First-principles data

AM05 run on Cs₂GeF₂Br₂Cl₂ [#69] (remark: doubtful: it includes the strain energy of another functional's geometry) finished: energy relative to the composition-weighted average of Cs₂GeF₂Cl₄ and Cs₂GeF₂Br₄ in their I4/mmm forms = 2.119 meV atom⁻¹